Fe9Sn5 (P-6m2) / r2SCAN / volume: 15.8 Å³ per atom
LiGaSe2 (I-42d) / r2SCAN+rVV10 / shear modulus: 19 GPa / Young's modulus: 50 GPa
K2PdSi5S12 (P4/mbm) / r2SCAN / volume: 27.6 Å³ per atom
CsBaTa3Ru8In2Sn5 (Pmm2) / r2SCAN+rVV10 (remark: the magnetic order is undecided) / largest atomic moment: 0.08 μB
(02-21) In9Sn7OTe15 surface (R3m) / r2SCAN / adsorption energy of whole H2O in r2SCAN: -0.38 eV
CdSnP8O22 (P-1) / r2SCAN / volume: 13.9 Å³ per atom
(101) GdAlO3 surface (Pnma) / r2SCAN / ionization potential: 6.27 eV
Mg3Be12Al2N12 (P-31m), neutral nitrogen vacancy, μ_N at the N-rich limit / r2SCAN / defect formation energy: 6.08 eV
BaAgSF (P4/nmm) / r2SCAN+rVV10 / bulk modulus: 62 GPa
Ba2HfZrPd4 (P4/mmm) / r2SCAN / bulk modulus: 74 GPa
HgZn2Te3 (Cc) / an optimally tuned hybrid (PBE-based, with a spin-orbit correction) / calculated excess of the least direct gap over the band gap, by the optimally tuned hybrid: 0.00 eV
(10-12) ReAu5Bi6Sb6 surface (P-3) / r2SCAN (remark: perhaps lowered by a distortion) / surface energy: 0.47 J/m²
ZrNbSi (I4/mmm) / r2SCAN / volume: 18.1 Å³ per atom
TaW4 (I4/m) / r2SCAN / density: 18.74 g/cm³ / energy above competing phases: 3 meV/atom / cohesive energy: 8.05 eV/atom / states at Fermi level: 0.35 per eV per atom
CsCuTe (P213) / a learned potential, on slabs that it relaxed and DFT didn't / mean surface energy of the equilibrium shape, from slabs that a learned potential relaxed and DFT didn't: 0.27 J/m² / share of the equilibrium shape on its main form of face, from slabs that a learned potential relaxed and DFT didn't: 59 % / flatness of the equilibrium shape, from slabs that a learned potential relaxed and DFT didn't: 1 / elongation of the equilibrium shape, from slabs that a learned potential relaxed and DFT didn't: 1 / sphericity of the equilibrium shape, from slabs that a learned potential relaxed and DFT didn't: 0.95
K5Mo4AsO16 (P-1) / r2SCAN / energy of formation: -2.15 eV per atom
Bi3AsO6 (P-1) / r2SCAN / shear modulus: 25 GPa / Young's modulus: 64 GPa
Zn2Pt3O8 (P4332) / HSE06 / calculated least direct gap: 2.48 eV
La6O8(O2) (C2/m), (401) surface / r2SCAN / ionization potential: 5.26 eV
Cs2Cd2AsI3 (P-4m2), iodine vacancy / the study of a defect in DD-RSH-CAM (on r2SCAN+rVV10's structures) / defect's donor level by DD-RSH-CAM, below the conduction-band bottom: 0.76 eV / defect's acceptor level by DD-RSH-CAM, above the valence-band top: 2.12 eV / distance of the anion vacancy's deepest level from a band edge, by DD-RSH-CAM: 0.76 eV
Hf2GeSiO8 (I-4), neon interstitial / the study of a defect (r2SCAN, against HSE06's band edges) / defect's formation energy in mid-gap, under the growth that favours it: 4.23 eV / interstitial's formation energy in mid-gap, from its element: 4.23 eV
Mn3Ga2Al (Cmmm) / r2SCAN / energy of formation: -0.27 eV per atom
HgPtS2 (P21/c) / HSE06 / calculated least direct gap: 2.31 eV
W2As3TeSe3 (P312) / r2SCAN+rVV10 / volume: 24.4 Å³ per atom
HfRe (Pm-3m), (110) surface / PBEsol / surface energy: 2.79 J/m²
Ba5Al4Ge2O7 (P-31c) / r2SCAN / shear modulus: 30 GPa / Young's modulus: 76 GPa
MnNi3Al4 (P4/mmm) / r2SCAN / volume: 12.2 Å³ per atom
KInZr2Te4 (R-3m) / r2SCAN / density: 5.71 g/cm³ / cohesive energy: 3.89 eV/atom / states at Fermi level: 0.538 per eV per atom
PrMgNi4 (F-43m) / r2SCAN / bulk modulus: 123 GPa
ScMn2Fe4In2Sn4 (Cmmm) / r2SCAN (remark: the magnetic order is undecided) / net moment: 0.00 μB per atom
PrPt3 (Pm-3m) / r2SCAN / density: 16.30 g/cm³ / states at Fermi level: 0.649 per eV per atom
(001) Ta2V2WMo2As2 surface (I4/mmm) / r2SCAN+rVV10 / surface energy: 0.44 J/m²